Simulation summary

Task: estimate the r2SCAN+rVV10 result for C32H30N4O10 in P-1.
Answer: mean Bader charge (C) 0.34 e, mean Bader charge (H) 0.23 e, mean Bader charge (O) -1.25 e and mean Bader charge (N) -1.31 e

Task: estimate the r2SCAN result for SrLaAl3O7 in Cmm2, orthorhombic.
Answer: mean Bader charge (Sr) 1.65 e, mean Bader charge (La) 2.22 e, mean Bader charge (Al) 2.55 e and mean Bader charge (O) -1.65 e